First-principles data

## Bi at the Σ19(331)[11̄0] STGB in fcc Cu, solute coverage of one atom per 1.11 nm²
DFT (r2SCAN) results
remark: this method missed its lab check
energy change on moving the solute from a substitutional site in bulk Cu to the most stable segregation site: -0.94 eV